Calculated properties

Crystal  Symmetry  Case  Method  Remark  Result  lab value
TiHfSb (titanium hafnium antimonide)  I4/mmm, No. 139  in the unit cell of TiTaSb  r2SCAN  -  mean distance to the nearest neighbour 2.733 Å; mean distance from the Hf site to its 12 nearest neighbours 2.965 Å  -
LiRhS<sub>2</sub> (lithium rhodium sulfide)  P-3m1, No. 164  shear strain of +1.5% between the [0001] and [1-100] directions  r2SCAN+D3(BJ)  -  theoretical smallest direct gap 1.334 eV  -
HfNi2Si2  I4/mmm  -  HSEsol  without LO-TO splitting  top optical phonon 512 cm⁻¹  -
Rb<sub>2</sub>CdZnP<sub>2</sub> (rubidium cadmium zinc phosphide)  P-6m2, No. 187  -  BEEF-vdW  -  shear modulus (Hill average) 18.80 GPa; Young's modulus (Hill average) 46.42 GPa; elastic constant C11 76.44 GPa; elastic constant C12 28.68 GPa; elastic constant C13 8.18 GPa; elastic constant C33 40.38 GPa  -
Cu<sub>2</sub>GaScTe<sub>4</sub> (copper gallium scandium telluride)  I-4, No. 82  in the unit cell of Cu<sub>2</sub>GaAlTe<sub>4</sub>  GW (G₀W₀@r2SCAN)  -  theoretical band gap 1.32 eV  -
Zn<sub>2</sub>Cd<sub>4</sub>SeS<sub>3</sub>Te<sub>2</sub>  C2, No. 5  -  Stillinger-Weber (force field)  -  transverse speed of sound in a polycrystal 2.415 km/s; elastic Debye temperature 269.3 K  -
TaIrSn  F-43m  -  r2SCAN  -  lowest optical phonon at the zone centre (negative if imaginary) 159.1 cm⁻¹; mean lattice thermal conductivity at 300 K 21.01 W/(m K); mean lattice thermal conductivity at 300 K with a single isotope of each element 21.44 W/(m K)  -
Ba<sub>2</sub>SeH<sub>2</sub>  P-3m1, No. 164  in the unit cell of Sr<sub>2</sub>SeH<sub>2</sub>  r2SCAN  -  theoretical band gap 2.11 eV  -
In4AlSb3P2  Cm  -  r2SCAN  -  lattice constant a 22.71 Å; lattice constant b 4.401 Å; lattice constant c 6.207 Å; density 5.074 g/cm³; mean distance to the nearest neighbour 2.582 Å; β of the conventional cell 105.5 °  -
Fr4ZnSb2  R-3m  -  r2SCAN  -  theoretical band gap 0.79 eV  -
La<sub>3</sub>AlS (lanthanum aluminum sulfide)  Pm-3m, No. 221  -  LDA  -  lowest optical phonon at the zone centre (negative if imaginary) 36.57 cm⁻¹  -
Ni<sub>5</sub>SiAs  P4/mmm, No. 123  uniaxially strained by -1% along [001]  HSE03  -  theoretical band gap 0.00 eV  -
Na4H4TeS3  Cm  -  r2SCAN  -  mean electron mass 0.28 electron masses  -
AlGa<sub>5</sub>As<sub>4</sub>N<sub>2</sub>  P3m1, No. 156  -  PBEsol  -  lowest optical phonon at the zone centre (negative if imaginary) 39.45 cm⁻¹  -
Mg<sub>4</sub>GeTe<sub>3</sub>S<sub>2</sub>  Cm, No. 8  -  PBEsol  -  lowest optical phonon at the zone centre (negative if imaginary) -84.45 cm⁻¹  -
B<sub>2</sub>PSb  R3m, No. 160  -  PBEsol  -  volume 14.7 Å³ per atom  -
YAgPb2S4  P2/m  -  WC  doubtful  hole mass (harmonic mean over directions) 0.331 m_e  -
Hf6PtAl2  P-62m  at 2 GPa  OFR2  -  density of states within about 0.2 eV of the Fermi level 0.793 states/eV per atom  -
ordered GaP<sub>0.5</sub>Sb<sub>0.5</sub>  R3m, No. 160  under biaxial strain of +2.4% in the (0001) plane  revPBE0+SOC  -  volume 25.7 Å³ per atom  -
Al2S3  Pbcn  -  r2SCAN  -  volume 16.9 Å³ per atom  -
antiperovskite Ca3SnO  Pm-3m  +0.75% biaxial strain in the (110) plane  LDA  -  lowest optical phonon at the zone centre (negative if imaginary) 113.4 cm⁻¹  -
LuO<sub>2</sub> (lutetium oxide)  P-1, No. 2  in the unit cell of YO<sub>2</sub>  PBEsol  without LO-TO splitting  top optical phonon 996 cm⁻¹  -
CdAt<sub>2</sub>  R-3m, No. 166  -  rVV10  -  lowest optical phonon at the zone centre (negative if imaginary) 35.36 cm⁻¹  -
Sn<sub>3</sub>Ge<sub>4</sub> (tin germanide)  R-3m, No. 166  -  PBEsol  -  elastic constant C33 105.7 GPa; elastic constant C44 28.07 GPa; Poisson's ratio (Hill average) 0.260; Vickers hardness (empirical estimate) 4.644 GPa; longitudinal speed of sound in a polycrystal 4.142 km/s; transverse speed of sound in a polycrystal 2.361 km/s  -
MnVF<sub>6</sub> (manganese vanadium fluoride)  R-3, No. 148  -  r2SCAN+rVV10  -  volume 12.0 Å³ per atom  -
Ca2HfS4  I4/mmm  -  PET-OMat-S (machine-learned potential)  without LO-TO splitting  top optical phonon 389 cm⁻¹  -
intermetallic ScRhNiLi  F-43m, No. 216  -  HSEsol  -  density of states within about 0.2 eV of the Fermi level 0.255 states/eV per atom; mean Fermi velocity 8.552 10⁵ m/s  -
intermetallic MgScRh  I4mm, No. 107  -  r2SCAN  doubtful  resistivity at 300 K 26.2 μΩ cm  -
A15 elemental iron  -  -  HSE06  -  net moment 2.97 μB per atom  Fe (bcc, Im-3m): saturation moment per atom 2.2 μB
alpha-HfBaP<sub>2</sub>O<sub>8</sub>  -  -  optB88-vdW  -  theoretical smallest direct gap 5.165 eV  -
Cd<sub>2</sub>ZnO<sub>3</sub> (cadmium zinc oxide)  Cc, No. 9  -  LMBJ  -  hole mass (harmonic mean over directions) 0.811 m_e  -
Sn<sub>2</sub>PbSi<sub>5</sub> (tin lead silicide)  Cm, No. 8  -  PBEsol  -  bulk modulus 63 GPa  -